DFT results

ordered ZnSe₀.₅Te₀.₅ (R3m) by PBEsol => lowest optical-branch frequency at the BZ center (negative for an imaginary mode) 45.09 cm^-1